Computed values

We ran DD-r²SCAN on F on O's site next to N on O's site in β-Ga2O3 (space group C2/m) (in its lowest form at each charge) (remark: not checked against measurements) and found that its lowest eigenvalue of the elastic dipole tensor in charge state 0 (positive for lattice expansion) is 4.3 eV, its P2 (q = 0), elastic dipole tensor eigenvalue with P1 ≤ P2 ≤ P3 (positive for expansion) is 5.5 eV and its elastic dipole tensor, max. principal value (q = 0, > 0 for expansion) is 5.6 eV.
When N_O–Mg_Hf in monoclinic HfO2 (in its lowest form at each charge) is calculated with DD-r²SCAN (remark: the supercell may bias an open shell's anisotropy; not checked against measurements), the minimum principal component of the elastic dipole tensor, charge state +2, Fermi level at the valence band maximum (positive for expansion) is 1.4 eV, the elastic dipole P_mid (intermediate eigenvalue, positive for outward expansion of the crystal), charge +2, EF = VBM is 8.5 eV and the elastic dipole tensor, max. principal value (q = +2, EF at VBM, > 0 for expansion) is 10.6 eV.
When O_i–H_i in c-Si (in its lowest form at each charge) is calculated with DD-r²SCAN, the minimum principal component of the elastic dipole tensor, charge state -1, Fermi level at the valence band maximum (positive for expansion) is 4.2 eV, the elastic dipole P_mid (intermediate eigenvalue, positive for outward expansion of the crystal), charge -1, EF = VBM is 4.2 eV and the elastic dipole tensor, max. principal value (q = -1, EF at VBM, > 0 for expansion) is 13.5 eV.
We ran HSE06 on a vacancy of O next to interstitial H in wurtzite BeO (space group P63mc) (in its lowest form at each charge) (remark: not checked against measurements) and found that its minimum principal component of the elastic dipole tensor, charge state -3, Fermi level at the valence band maximum (positive for expansion) is 16.4 eV, its elastic dipole P_mid (intermediate eigenvalue, positive for outward expansion of the crystal), charge -3, EF = VBM is 19.3 eV and its elastic dipole tensor, max. principal value (q = -3, EF at VBM, > 0 for expansion) is 31.6 eV.
We ran HSEsol on F_i–F_O in indium gallium zinc oxide InGaZnO4 (space group #10) (with its cations ordered, in its lowest form at each charge) (remark: not checked against measurements) and found that its lowest eigenvalue of the elastic dipole tensor in charge state 0 (positive for lattice expansion) is 6.7 eV, its P2 (q = 0), elastic dipole tensor eigenvalue with P1 ≤ P2 ≤ P3 (positive for expansion) is 13.9 eV and its elastic dipole tensor, max. principal value (q = 0, > 0 for expansion) is 17.7 eV.
We ran r2SCAN on a Mn_Ge center in rutile GeO2 (in its lowest form at each charge) (remark: the supercell may bias an open shell's anisotropy; not checked against measurements) and found that its minimum principal component of the elastic dipole tensor, charge state -1, Fermi level at the valence band maximum (positive for expansion) is 3.3 eV, its elastic dipole P_mid (intermediate eigenvalue, positive for outward expansion of the crystal), charge -1, EF = VBM is 6.0 eV and its elastic dipole tensor, max. principal value (q = -1, EF at VBM, > 0 for expansion) is 15.1 eV.
When an As_O center in α-quartz SiO2 (space group #154) (in its lowest form at each charge) is calculated with r2SCAN (remark: the spin is unsure; not checked against measurements), the minimum principal component of the elastic dipole tensor, charge state +1, Fermi level at the valence band maximum (positive for expansion) is -2.2 eV, the elastic dipole P_mid (intermediate eigenvalue, positive for outward expansion of the crystal), charge +1, EF = VBM is 5.9 eV and the elastic dipole tensor, max. principal value (q = +1, EF at VBM, > 0 for expansion) is 11.8 eV.
When a B_i center in zinc blende SiGe (space group #216) (an ordered alloy, in its lowest form at each charge) is calculated with DD-r²SCAN (remark: not checked against measurements), the minimum principal component of the elastic dipole tensor, charge state +1, Fermi level at the valence band maximum (positive for expansion) is -1.3 eV, the elastic dipole P_mid (intermediate eigenvalue, positive for outward expansion of the crystal), charge +1, EF = VBM is 0.8 eV and the elastic dipole tensor, max. principal value (q = +1, EF at VBM, > 0 for expansion) is 0.8 eV.